Computed values

CaPdBi (F-43m) was studied in r²SCAN, where its magnetization M equals 0.00 μB/atom.